Computed values

At the DFT (r2SCAN) level, S0.76Sb0.19Se0.05 glass shows a dielectric constant κ (static) of 7.975. According to DFT (r2SCAN), amorphous In10Ge5S85 has a dielectric constant κ (static) of 6.971. At the DFT (r2SCAN) level, amorphous Sb13Te49Se38 shows a dielectric constant κ (static) of 21.664. According to DFT (r2SCAN), Ge0.36As0.28Te0.26S0.1 glass (remark: a learned potential made the glass) has a dielectric constant κ (static) of 19.170. According to DFT (r2SCAN), amorphous Sb7Se84S9 has a dielectric constant κ (static) of 8.452. According to DFT (r2SCAN), Te0.66Se0.21As0.13 glass has a dielectric constant κ (static) of 21.323. According to DFT (r2SCAN), amorphous In5Se55Te40 has a dielectric constant κ (static) of 17.340. According to DFT (r2SCAN), Te0.39Si0.37Se0.24 glass (remark: a learned potential made the glass) has a dielectric constant κ (static) of 8.422. According to DFT (r2SCAN), Bi0.61Al0.15Ti0.13Ge0.11O1.62 glass (remark: a learned potential made the glass) has a dielectric constant κ (static) of 27.583. According to DFT (r2SCAN), Te0.88Ga0.12 glass has a dielectric constant κ (static) of 30.435. According to DFT (r2SCAN), S0.28Te0.26Sb0.24Se0.22 glass has a dielectric constant κ (static) of 21.866. According to DFT (r2SCAN), Bi0.61La0.25Si0.14O1.57 glass (remark: a learned potential made the glass) has a dielectric constant κ (static) of 21.688.